DFT results

HSE06 predicts that NbRhBa<sub>2</sub>O<sub>6</sub> in Fm-3m has a magnetic moment per atom of 0.00 μB per atom.
PBEsol predicts that GaTi<sub>6</sub>C<sub>5</sub>Sb in P3m1 has a magnetic moment per atom of 0.00 μB per atom.
r2SCAN gives WHfSi in Pnma a magnetic moment per atom of 0.00 μB per atom.
r2SCAN predicts that HfAlLi<sub>3</sub>O<sub>5</sub> in Cm has a magnetic moment per atom of 0.00 μB per atom.